DFT results

With transition-state theory on HSE06-D3(BJ)//r2SCAN+rVV10, we obtain for tris(dimethylamino)(methyl)silane adsorbed on amorphous SiO2 with 4.1 OH per nm² (1.45 nm² cell) (remark: not checked against measurements; one patch of a glass that a learned potential made; the slab has a lower form) a kB T² d ln k_des/dT for molecular desorption at 250 °C of 1.18 eV, a lg(k_des/s⁻¹), molecular desorption, T = 150 °C of 6.3, a lg(k_des/s⁻¹), molecular desorption, T = 250 °C of 9.0, a lg(k_des/s⁻¹), molecular desorption, T = 350 °C of 10.8 and a lg(k_des/s⁻¹), molecular desorption, T = 450 °C of 12.1.